Computed values

formula & space group & case & theory & remark & result \\
\hline
Nb2Mn3Rh & P63/mmc & neutral Mn vacancy, 36-atom cell, from the pure elements & PET-OMat-S (machine-learned potential) & - & formation energy 1.99 eV \\
monoclinic Pb3SnS4 & P21/m & (010)-oriented surface, 6.2 Å film & DFT-LDA & - & electron affinity 4.04 eV \\
rhombohedral BaSrSn2F12 & R-3m & - & WC & doubtful: it includes the strain energy of another functional's geometry & energy of mixing from BaSnF6 and SrSnF6 in the R-3m structure -1.654 meV/atom \\
monoclinic Ga6N5Sb & Pm & V_N[0] (site 5 of 5), 24-atom cell & DFT (PBEsol) & - & density of states within about 0.4 eV of the Fermi level 0.093 states/eV per atom \\
tetragonal Co2PtNi & P4/mmm & N_i[0], 32-atom cell & hybrid DFT (HSE06) & - & net spin moment of the cell 42.55 μB; largest spin moment on one atom 2.254 μB \\
hexagonal La3CrAlS7 & P63 & V_S[0] (site 3 of 3), 24-atom cell, from the pure elements & hybrid DFT (HSE06) & doubtful: it includes the strain energy of another functional's geometry & formation energy 3.67 eV \\
Zn6S5Se & C222 & - & hybrid DFT (HSE06) & - & calculated band gap 3.07 eV \\
monoclinic AuCuF6 & P21/c & - & PET-MAD-S 1.6 (machine-learned potential) & - & volume 13.9 Å³/atom \\
Ru3Rh2CoAl6 & C2/m & - & DFT-LDA & doubtful: the average over energy may be far from the value at the Fermi level itself, and can even change the other way & density of states within about 0.4 eV of the Fermi level 0.503 states/eV per atom \\
cubic Rh16Al15Sb & Fm-3m & - & DFT (r2SCAN) & - & density of states within about 0.4 eV of the Fermi level 0.454 states/eV per atom \\
monoclinic Nb2Al3 & C2/m & (100)-oriented surface, 10.4 Å film & v2-sregTM & - & calculated band gap 0.00 eV \\
hexagonal Ag3Al & P-6m2 & - & DFT (r2SCAN) & - & density of states within about 0.2 eV of the Fermi level 0.185 states/eV per atom \\
monoclinic PtPdS4 & C2/m & - & DFT-LDA & doubtful: it includes the strain energy of another functional's geometry & formation energy -0.43 eV/atom \\
tetragonal Ba3Cu2Fe2O5Se2 & I4/mmm & V_Se[0], 28-atom cell & hybrid DFT (HSE06) & not the ground state & density of states within about 0.4 eV of the Fermi level 0.129 states/eV per atom; spin polarisation near the Fermi level -67.53 %; net spin moment of the cell 19.99 μB; largest spin moment on one atom 4.064 μB \\
Fr2KYBr6 & Fm-3m & (110) surface, 8.2 Å film & SG4 & - & electron affinity 1.98 eV \\
tetragonal Ba2In7Al & P-4m2 & In_Al[0], 40-atom cell & DFT (r2SCAN) & - & density of states within about 0.4 eV of the Fermi level 0.266 states/eV per atom \\
tetragonal SrLaNiO4 & I4mm & - & HSE12 & - & magnetic moment 0.14 μB/atom \\
cubic InSnBi & F-43m & (110)-oriented surface, 12.9 Å film & DFT (PBEsol) & - & work function 4.19 eV \\
tetragonal Co2ZrSi2 & I4/mmm & Mg_Co, 1 in 10 & DFT (PBEsol) & - & density of states within about 0.4 eV of the Fermi level 0.585 states/eV per atom \\
tetragonal Ta2Mo & I4/mmm & V_Mo[0], 27-atom cell, Ta-rich & DFT (r2SCAN) & - & formation energy 2.57 eV \\
tetragonal Rh2Ni2AsP & P4mm & - & PET-OMat-S (machine-learned potential) & - & bulk modulus 207 GPa \\
K2AuAsS4 & P21/m & neutral As vacancy, 32-atom cell & hybrid DFT (HSE06) & - & calculated widest gap near the Fermi level 1.579 eV; calculated gap between filled and empty levels 0.000 eV \\
monoclinic Ta3WN4 & C2 & - & r2SCAN+SOC & - & density of states within about 0.4 eV of the Fermi level 0.315 states/eV per atom; energy of mixing from WN and TaN in the I41md structure 2.828 meV/atom \\
tetragonal Ga6AlN7 & I-4m2 & C_N (site 2 of 4), 7.14% C & AK13 & - & largest spin moment on one atom 0.299 μB \\